formula  space group  expt.  method  result
NiCuAl3  P-3m1  -  EAM (force field)  Voigt–Reuss–Hill shear modulus 10.41 GPa; Young's modulus (Voigt–Reuss–Hill average) 30.04 GPa; elastic stiffness c11 104.3 GPa; elastic stiffness c12 98.44 GPa; elastic stiffness c13 64.18 GPa; elastic stiffness c33 124.9 GPa
In8 S1 Se7  Pm, #6  -  PBE+D3(BJ)  Voigt–Reuss–Hill shear modulus 14.10 GPa; Young's modulus (Voigt–Reuss–Hill average) 36.01 GPa; ν (Hill average) 0.277
Ge3 Si5  P-43m, #215  -  GFN1-xTB (tight binding)  Voigt–Reuss–Hill shear modulus 41.25 GPa; Young's modulus (Voigt–Reuss–Hill average) 105.4 GPa; mixing enthalpy (reference states: Ge and Si, both in space group Fd-3m) -67.55 meV per atom; ν (Hill average) 0.278; empirical-model Hv 6.229 GPa; speed of sound (longitudinal, polycrystalline) 6.416 km/s
C  Fd-3m  shear modulus 535 GPa (diamond), Young's modulus 1140 GPa (diamond), C11 1076.4 GPa (cubic, 298 K), C12 125 GPa (diamond, 300 K), C44 577.4 GPa (diamond, single crystal, Brillouin scattering), Poisson's ratio 0.07 (diamond, CVD)  DFT (LDA)  Voigt–Reuss–Hill shear modulus 545.0 GPa; Young's modulus (Voigt–Reuss–Hill average) 1179 GPa; elastic stiffness c11 1107 GPa; elastic stiffness c12 150.6 GPa; elastic stiffness c44 594.6 GPa; ν (Hill average) 0.082
Cd3Hg3Se5Te  P3m1  -  PET-OMAD-S (machine-learned potential)  Voigt–Reuss–Hill shear modulus 13.32 GPa; Young's modulus (Voigt–Reuss–Hill average) 36.61 GPa; elastic stiffness c11 66.60 GPa; elastic stiffness c12 42.84 GPa; elastic stiffness c13 34.16 GPa; elastic stiffness c33 79.40 GPa
Fe1 Se1 Te1  Pmn2₁, #31  -  DFT (PBE)  Voigt–Reuss–Hill shear modulus 80.22 GPa; Young's modulus (Voigt–Reuss–Hill average) 192.1 GPa
Ga3 N8 Nb3  P-6, #174  -  SevenNet-l3i5 (machine-learned potential)  Voigt–Reuss–Hill shear modulus 29.03 GPa; Young's modulus (Voigt–Reuss–Hill average) 81.10 GPa; elastic stiffness c11 156.4 GPa; elastic stiffness c12 115.5 GPa; elastic stiffness c13 105.7 GPa; elastic stiffness c33 225.9 GPa
Ge2 Ni3 Pd1 Pt2 Si1  Pm, #6  -  PET-OMat-S (machine-learned potential)  Voigt–Reuss–Hill shear modulus 42.67 GPa; Young's modulus (Voigt–Reuss–Hill average) 118.2 GPa; frequency of the highest optical mode at Γ in the computed cell 413.0 cm^-1; mixing energy relative to Pt₃Ni₃Ge₂Si and Pd₃Ni₃Ge₂Si in the Pm structure -12.50 meV per atom; ν (Hill average) 0.385; speed of sound (longitudinal, polycrystalline) 4.486 km/s
Mg2Cd2HgS5  R3m  -  PET-MAD-S 1.6 (machine-learned potential)  Voigt–Reuss–Hill shear modulus 16.50 GPa; Young's modulus (Voigt–Reuss–Hill average) 45.21 GPa; elastic stiffness c11 84.94 GPa; elastic stiffness c12 46.65 GPa; elastic stiffness c13 41.27 GPa; elastic stiffness c33 94.26 GPa
Ge2 Hf1 O16 Si1 Sn4  Fmmm, #69  -  MACE-MPA-0 (machine-learned potential)  Voigt–Reuss–Hill shear modulus 97.90 GPa; Young's modulus (Voigt–Reuss–Hill average) 250.6 GPa; frequency of the highest optical mode at Γ in the computed cell 782.1 cm^-1; mixing energy relative to Sn₂GeSiO₈ and Sn₂GeHfO₈ in the Pmmm structure -22.89 meV per atom; ν (Hill average) 0.280; speed of sound (longitudinal, polycrystalline) 6.939 km/s
Al4 Ga1 P5  I-4m2, #119  -  MACE-MPA-0 (machine-learned potential)  Voigt–Reuss–Hill shear modulus 43.68 GPa; Young's modulus (Voigt–Reuss–Hill average) 113.2 GPa; elastic stiffness c11 162.1 GPa; elastic stiffness c12 40.42 GPa; elastic stiffness c13 74.76 GPa; elastic stiffness c33 128.7 GPa
C2 Nb1 Si1  R3m, #160  -  PET-MAD-S 1.6 (machine-learned potential)  Voigt–Reuss–Hill shear modulus 98.15 GPa; Young's modulus (Voigt–Reuss–Hill average) 252.8 GPa; elastic stiffness c11 352.8 GPa; elastic stiffness c12 78.27 GPa; elastic stiffness c13 136.4 GPa; elastic stiffness c33 391.8 GPa
C5 Nb2 Ta3  Immm, #71  -  PET-OMat-S (machine-learned potential)  Voigt–Reuss–Hill shear modulus 170.7 GPa; Young's modulus (Voigt–Reuss–Hill average) 431.6 GPa
Ag4 Li2 Mg1 Zn1  R-3m, #166  -  PET-OMAD-S (machine-learned potential)  Voigt–Reuss–Hill shear modulus 18.39 GPa; Young's modulus (Voigt–Reuss–Hill average) 50.55 GPa
cubic BaTiO₃  -  Young's modulus 120 GPa (cubic, ceramic, above Tc), C11 214 GPa (cubic), C12 140 GPa (cubic), C44 119 GPa (cubic); BaTiO3 (P4mm): Poisson's ratio 0.3 (ceramic, poled, 5.55 g/cm3); BaTiO3 (tetragonal, P4mm): shear modulus 67 GPa (polycrystal, 293 K)  PET-OMAD-S+D3(BJ) (machine-learned potential)  Voigt–Reuss–Hill shear modulus 117.6 GPa; Young's modulus (Voigt–Reuss–Hill average) 289.0 GPa; elastic stiffness c11 316.0 GPa; elastic stiffness c12 109.0 GPa; elastic stiffness c44 128.0 GPa; ν (Hill average) 0.229
S8 Sn3 Zr1  C2/m, #12  -  SevenNet-l3i5+D3(BJ) (machine-learned potential)  Voigt–Reuss–Hill shear modulus 21.70 GPa; Young's modulus (Voigt–Reuss–Hill average) 55.01 GPa; ν (Hill average) 0.268
Ge1 Mg6 Si1 Sn1  Imm2, #44  -  DFT (PBE)  Voigt–Reuss–Hill shear modulus 38.31 GPa; Young's modulus (Voigt–Reuss–Hill average) 90.90 GPa; frequency of the highest optical mode at Γ in the computed cell 292.3 cm^-1; mixing energy relative to Mg₆SiGe₂ and Mg₆SiSn₂ in the Immm structure 6.563 meV per atom; ν (Hill average) 0.186; speed of sound (longitudinal, polycrystalline) 5.848 km/s
TiMoN  I41md  -  MACE-MPA-0 (machine-learned potential)  Voigt–Reuss–Hill shear modulus 92.94 GPa; Young's modulus (Voigt–Reuss–Hill average) 246.3 GPa; elastic stiffness c11 483.5 GPa; elastic stiffness c12 164.0 GPa; elastic stiffness c13 189.4 GPa; elastic stiffness c33 223.6 GPa
C1 N2 Nb1 Ta2  Amm2, #38  -  PET-OMAD-S (machine-learned potential)  Voigt–Reuss–Hill shear modulus 162.1 GPa; Young's modulus (Voigt–Reuss–Hill average) 409.3 GPa
Ga1 La1 Mg1  P-62m, #189  -  PET-OMat-S (machine-learned potential)  Voigt–Reuss–Hill shear modulus 30.62 GPa; Young's modulus (Voigt–Reuss–Hill average) 75.75 GPa; elastic stiffness c11 78.17 GPa; elastic stiffness c12 27.61 GPa; elastic stiffness c13 34.24 GPa; elastic stiffness c33 84.31 GPa
Co1 Ni2 Ru1 Si8  P4/mmm, #123  -  GFN1-xTB (tight binding)  Voigt–Reuss–Hill shear modulus 16.25 GPa; Young's modulus (Voigt–Reuss–Hill average) 46.63 GPa; frequency of the highest optical mode at Γ in the computed cell 370.9 cm^-1; mixing energy relative to Ni₃RuSi₈ and Co₃RuSi₈ in the Pm-3m structure -12.69 meV per atom; ν (Hill average) 0.435
Ir1 Si2 Ti1  P2₁/m, #11  -  PET-OMat-S (machine-learned potential)  Voigt–Reuss–Hill shear modulus 52.95 GPa; Young's modulus (Voigt–Reuss–Hill average) 143.5 GPa
Ge-I  -  shear modulus 52 GPa (300 K, sqrt(C44(C11-C12)/2) from single-crystal constants), Young's modulus 141 GPa (orientation average), C11 129 GPa (cubic, single crystal, 298 K), C12 48.2 GPa (single crystal), C44 68 GPa (cubic), Poisson's ratio 0.278 (close to -s12/s11, cube-axis value)  DFT (LDA)  Voigt–Reuss–Hill shear modulus 47.42 GPa; Young's modulus (Voigt–Reuss–Hill average) 115.7 GPa; elastic stiffness c11 114.9 GPa; elastic stiffness c12 45.96 GPa; elastic stiffness c44 58.72 GPa; ν (Hill average) 0.220
Ag1 Al3 Co8 Ta4  I4/mmm, #139  -  PET-OMat-S (machine-learned potential)  Voigt–Reuss–Hill shear modulus 61.52 GPa; Young's modulus (Voigt–Reuss–Hill average) 166.0 GPa; frequency of the highest optical mode at Γ in the computed cell 360.5 cm^-1; mixing energy relative to TaCo₂Ag and TaCo₂Al in the P4/mmm structure -5.388 meV per atom